Simulation summary

BaPtSn₂ (No. 63) was studied in r2SCAN, where its optical absorption per unit volume of a small spherical particle in water between 400 and 700 nm equals 16 μm²/μm³ and its optical absorption per unit volume of a small spherical particle in water between 700 and 1350 nm equals 8.6 μm²/μm³. Hf₂NiP₂ (No. 194) was studied in r2SCAN, where its optical absorption per unit volume of a small spherical particle in water between 400 and 700 nm equals 14 μm²/μm³ and its optical absorption per unit volume of a small spherical particle in water between 700 and 1350 nm equals 4.5 μm²/μm³. Y₆Zn₅Ge (No. 65) was studied in r2SCAN, where its optical absorption per unit volume of a small spherical particle in water between 400 and 700 nm equals 15 μm²/μm³ and its optical absorption per unit volume of a small spherical particle in water between 700 and 1350 nm equals 4.6 μm²/μm³. SrInGe (No. 12) was studied in r2SCAN, where its optical absorption per unit volume of a small spherical particle in water between 400 and 700 nm equals 10 μm²/μm³ and its optical absorption per unit volume of a small spherical particle in water between 700 and 1350 nm equals 3.4 μm²/μm³. Within r2SCAN, MgTaB₄ (No. 191) is found to have an optical absorption per unit volume of a small spherical particle in water between 400 and 700 nm of 16 μm²/μm³ and an optical absorption per unit volume of a small spherical particle in water between 700 and 1350 nm of 8.1 μm²/μm³. Within r2SCAN, BaLa₂MgCo (No. 123) is found to have an optical absorption per unit volume of a small spherical particle in water between 400 and 700 nm of 21 μm²/μm³ and an optical absorption per unit volume of a small spherical particle in water between 700 and 1350 nm of 5.1 μm²/μm³. CrZn₁₂ (No. 139) was studied in r2SCAN, where its optical absorption per unit volume of a small spherical particle in water between 400 and 700 nm equals 7.7 μm²/μm³ and its optical absorption per unit volume of a small spherical particle in water between 700 and 1350 nm equals 3.0 μm²/μm³. Within r2SCAN, Sc2MgRh (Fm-3m) is found to have an optical absorption per unit volume of a small spherical particle in water between 400 and 700 nm of 14 μm²/μm³ and an optical absorption per unit volume of a small spherical particle in water between 700 and 1350 nm of 9.7 μm²/μm³. Sc₆Au₅Ga (No. 65) was studied in r2SCAN, where its optical absorption per unit volume of a small spherical particle in water between 400 and 700 nm equals 22 μm²/μm³ and its optical absorption per unit volume of a small spherical particle in water between 700 and 1350 nm equals 9.1 μm²/μm³. NaCu₃F₆ (No. 65) was studied in r2SCAN+U, where its optical absorption per unit volume of a small spherical particle in water between 400 and 700 nm equals 3.3 μm²/μm³ and its optical absorption per unit volume of a small spherical particle in water between 700 and 1350 nm equals 0.51 μm²/μm³. YSc2Cu4Ge2Si2 (Immm) was studied in r2SCAN, where its optical absorption per unit volume of a small spherical particle in water between 400 and 700 nm equals 11 μm²/μm³ and its optical absorption per unit volume of a small spherical particle in water between 700 and 1350 nm equals 4.9 μm²/μm³. Within r2SCAN, EuYIn₂ (No. 123) is found to have an optical absorption per unit volume of a small spherical particle in water between 400 and 700 nm of 16 μm²/μm³ and an optical absorption per unit volume of a small spherical particle in water between 700 and 1350 nm of 5.0 μm²/μm³. LaCu₂Zn (No. 62) was studied in r2SCAN, where its optical absorption per unit volume of a small spherical particle in water between 400 and 700 nm equals 18 μm²/μm³ and its optical absorption per unit volume of a small spherical particle in water between 700 and 1350 nm equals 5.4 μm²/μm³. Sc₆C₂PS₃ (No. 12) was studied in r2SCAN, where its optical absorption per unit volume of a small spherical particle in water between 400 and 700 nm equals 10 μm²/μm³ and its optical absorption per unit volume of a small spherical particle in water between 700 and 1350 nm equals 5.9 μm²/μm³. Within r2SCAN, Ti₂Ni₉Ga (No. 123) is found to have an optical absorption per unit volume of a small spherical particle in water between 400 and 700 nm of 9.7 μm²/μm³ and an optical absorption per unit volume of a small spherical particle in water between 700 and 1350 nm of 2.0 μm²/μm³. Within r2SCAN, LaPd₃Ga (No. 74) is found to have an optical absorption per unit volume of a small spherical particle in water between 400 and 700 nm of 18 μm²/μm³ and an optical absorption per unit volume of a small spherical particle in water between 700 and 1350 nm of 5.6 μm²/μm³. Mo₃B (No. 63) was studied in r2SCAN, where its optical absorption per unit volume of a small spherical particle in water between 400 and 700 nm equals 9.0 μm²/μm³ and its optical absorption per unit volume of a small spherical particle in water between 700 and 1350 nm equals 3.6 μm²/μm³. V₂CrCoIr₂Al₂ (No. 115) was studied in r2SCAN, where its optical absorption per unit volume of a small spherical particle in water between 400 and 700 nm equals 6.8 μm²/μm³ and its optical absorption per unit volume of a small spherical particle in water between 700 and 1350 nm equals 4.0 μm²/μm³. Within r2SCAN, Ca3LaZn4 (P4/mmm) is found to have an optical absorption per unit volume of a small spherical particle in water between 400 and 700 nm of 29 μm²/μm³ and an optical absorption per unit volume of a small spherical particle in water between 700 and 1350 nm of 6.0 μm²/μm³. SrVP (No. 129) was studied in r2SCAN+rVV10, where its optical absorption per unit volume of a small spherical particle in water between 400 and 700 nm equals 20 μm²/μm³ and its optical absorption per unit volume of a small spherical particle in water between 700 and 1350 nm equals 9.1 μm²/μm³. Within r2SCAN, Rh₆Zn₅Ge (No. 65) is found to have an optical absorption per unit volume of a small spherical particle in water between 400 and 700 nm of 17 μm²/μm³ and an optical absorption per unit volume of a small spherical particle in water between 700 and 1350 nm of 8.1 μm²/μm³. Within r2SCAN, La₅Mg₂Ru₃ (No. 199) is found to have an optical absorption per unit volume of a small spherical particle in water between 400 and 700 nm of 12 μm²/μm³ and an optical absorption per unit volume of a small spherical particle in water between 700 and 1350 nm of 4.1 μm²/μm³. La₄BiTe₂Se (No. 10) was studied in r2SCAN+rVV10, where its optical absorption per unit volume of a small spherical particle in water between 400 and 700 nm equals 13 μm²/μm³ and its optical absorption per unit volume of a small spherical particle in water between 700 and 1350 nm equals 19 μm²/μm³. Within r2SCAN, Hf₃Nb₃Al₂ (No. 47) is found to have an optical absorption per unit volume of a small spherical particle in water between 400 and 700 nm of 12 μm²/μm³ and an optical absorption per unit volume of a small spherical particle in water between 700 and 1350 nm of 4.4 μm²/μm³. Within r2SCAN+U, Li₄AgCu₃F₁₂ (No. 204) is found to have an optical absorption per unit volume of a small spherical particle in water between 400 and 700 nm of 4.6 μm²/μm³ and an optical absorption per unit volume of a small spherical particle in water between 700 and 1350 nm of 3.0 μm²/μm³. Within r2SCAN, ZrCuSn (No. 62) is found to have an optical absorption per unit volume of a small spherical particle in water between 400 and 700 nm of 13 μm²/μm³ and an optical absorption per unit volume of a small spherical particle in water between 700 and 1350 nm of 5.6 μm²/μm³. Cr5Rh (P4/mmm) was studied in r2SCAN, where its optical absorption per unit volume of a small spherical particle in water between 400 and 700 nm equals 9.4 μm²/μm³ and its optical absorption per unit volume of a small spherical particle in water between 700 and 1350 nm equals 3.2 μm²/μm³. Within r2SCAN+rVV10, La₄Bi₂N (No. 139) is found to have an optical absorption per unit volume of a small spherical particle in water between 400 and 700 nm of 13 μm²/μm³ and an optical absorption per unit volume of a small spherical particle in water between 700 and 1350 nm of 11 μm²/μm³. Within r2SCAN, Sc₃BiPO (No. 11) is found to have an optical absorption per unit volume of a small spherical particle in water between 400 and 700 nm of 12 μm²/μm³ and an optical absorption per unit volume of a small spherical particle in water between 700 and 1350 nm of 6.5 μm²/μm³. LaCuZn₂ (No. 63) was studied in r2SCAN, where its optical absorption per unit volume of a small spherical particle in water between 400 and 700 nm equals 14 μm²/μm³ and its optical absorption per unit volume of a small spherical particle in water between 700 and 1350 nm equals 4.7 μm²/μm³. Mg2ZrCu9 (R-3m) was studied in r2SCAN, where its optical absorption per unit volume of a small spherical particle in water between 400 and 700 nm equals 22 μm²/μm³ and its optical absorption per unit volume of a small spherical particle in water between 700 and 1350 nm equals 3.0 μm²/μm³. Y2Pd5Zn5 (Pmmm) was studied in r2SCAN, where its optical absorption per unit volume of a small spherical particle in water between 400 and 700 nm equals 26 μm²/μm³ and its optical absorption per unit volume of a small spherical particle in water between 700 and 1350 nm equals 4.3 μm²/μm³.